{"formula": "Mo2SiGe3(010) surface", "sg": "Cm", "case": "6.5 Å film", "xc": "HSE06", "density of states within about 0.2 eV of the Fermi level [states/eV per atom]": 0.516}
{"formula": "NbAlC(110) surface", "sg": "P4/nmm", "case": "4.4 Å film", "xc": "PBEsol", "work function [eV]": 3.71}
{"formula": "CoAl3(0001) surface", "sg": "P63/mmc", "case": "3.7 Å film", "xc": "HSE06", "work function [eV]": 4.17}
{"formula": "Sr4OCl6 (strontium oxychloride)", "sg": "P63mc", "case": "neutral missing Cl atom (v_Cl) (4-fold site), 44-atom cell", "xc": "HSE06", "mean outward shift of the defect site's first shell of neighbours [Å]": -0.013, "largest shift of a host atom [Å]": 0.064}
{"formula": "MgSiO3 post-perovskite", "sg": "Cmcm", "case": "Sn substituting for Si, 1 in 12", "experiment": "undoped MgSiO3 (enstatite, Pbca): band gap 8.8 eV (300 K, normal-incidence specular reflectance)", "xc": "r2SCAN", "calculated widest gap near the Fermi level [eV]": 5.329, "calculated gap between filled and empty levels [eV]": 5.329}
{"formula": "ZrNb3N4(11-20) surface", "sg": "P-6m2", "case": "4.5 Å film", "xc": "r2SCAN+D3(BJ)-ATM+SOC", "work function [eV]": 3.86}
{"formula": "PdCu2(001) surface", "sg": "I4/mmm", "case": "8.9 Å film", "xc": "HSE06", "work function [eV]": 4.30}
{"formula": "Rh3CuGa4(100) surface", "sg": "I4/mmm", "case": "6.0 Å film", "xc": "PBEsol", "mean distance to the nearest neighbour [Å]": 2.549, "distance between the film's outermost nuclei [Å]": 4.236, "shortest distance between two atoms [Å]": 2.499}
{"formula": "InP", "sg": "P42/mnm", "case": "(001) surface, 18.7 Å film", "experiment": "InP (phase not stated): band gap 1.35 eV (p-type layer)", "xc": "PBEsol", "calculated band gap [eV]": 0.74}
{"formula": "CoPdNi3(010) surface", "sg": "Cm", "case": "3.8 Å film", "xc": "r2SCAN", "surface energy [J/m2]": 2.15}
{"formula": "PtZn7Ag", "sg": "Fmm2", "xc": "LDA", "remark": "doubtful: it includes the strain energy of another functional's geometry", "energy of mixing from PtZn8 and PtAg8 in the I4/mmm structure [meV/atom]": -22.98}
{"formula": "Ag3Te2(001) surface", "sg": "P-421m", "case": "20.5 Å film", "xc": "MS-B86bl", "work function [eV]": 4.89}
{"formula": "Sr2AgBi", "sg": "Fm-3m", "xc": "r2SCAN", "formation energy [eV/atom]": -0.73}
{"formula": "Ta2WCu(110) surface", "sg": "P4/mmm", "case": "11.5 Å film", "xc": "EAM (force field)", "surface energy [J/m2]": 2.15}
{"formula": "Cu3AgZn2Si2S8", "sg": "C2", "xc": "PBEsol", "bulk modulus [GPa]": 86}
{"formula": "BeLa3AlS7", "sg": "P63", "case": "Te substituting for S (site 1 of 3), 1 in 28", "xc": "r2SCAN+rVV10", "calculated widest gap near the Fermi level [eV]": 2.194, "calculated gap between filled and empty levels [eV]": 2.194}
{"formula": "Sc2Cu4AlGa5", "sg": "Cmmm", "xc": "r2SCAN", "volume [Å³/atom]": 15.3}
{"formula": "Hf3SSe5", "sg": "Cm", "xc": "GW (G0W0@r2SCAN)", "calculated band gap [eV]": 1.42}
{"formula": "CoAgCu3", "sg": "I4mm", "case": "Cd at the Cu position (Cd_Cu) (next to 4 Ag, 4 Co and 4 Cu), 1 in 15", "xc": "PBEsol", "lattice constant a [Å]": 2.625, "lattice constant c [Å]": 18.27, "mean distance from the doped site to its 12 nearest neighbours [Å]": 2.706, "change in volume per atom [%]": 2.534}
{"formula": "Pt3Ga", "sg": "I4/mcm", "case": "(101) surface, 11.2 Å film", "xc": "rev-vdW-DF2", "work function [eV]": 5.38}
{"formula": "YMoN3", "sg": "C2/c", "case": "Ta at the Mo position (Ta_Mo), 1 in 8", "xc": "r2SCAN+rVV10", "net spin moment of the cell [μB]": 1, "largest spin moment on one atom [μB]": 0.554}
{"formula": "MgPbSn4Se6", "sg": "P2/m", "case": "neutral missing Se atom (v_Se) (site 3 of 4), 24-atom cell, from the pure elements", "xc": "HSE06", "remark": "doubtful: it includes the strain energy of another functional's geometry", "formation energy [eV]": 2.30}
{"formula": "NbSe2Cl2", "sg": "P-1", "case": "sheet, 1 layer", "xc": "vdW-DF3-opt1", "ionization potential [eV]": 5.45}
{"formula": "FeIrPt6(100) surface", "sg": "I4/mmm", "case": "7.7 Å film", "xc": "HISS", "calculated band gap [eV]": 0.00}